{"formula": "YFe2Si2", "sg": "I4/mmm", "xc": "r2SCAN", "shear modulus [GPa]": 73, "Young's modulus [GPa]": 184}
{"formula": "V5P2N", "sg": "Pbam", "xc": "r2SCAN", "shear modulus [GPa]": 127, "Young's modulus [GPa]": 322}
{"formula": "ThNi2H6", "sg": "P6/mmm", "xc": "r2SCAN", "shear modulus [GPa]": 62, "Young's modulus [GPa]": 161}
{"formula": "AgHgF3", "sg": "R3c", "xc": "r2SCAN", "shear modulus [GPa]": 14, "Young's modulus [GPa]": 39}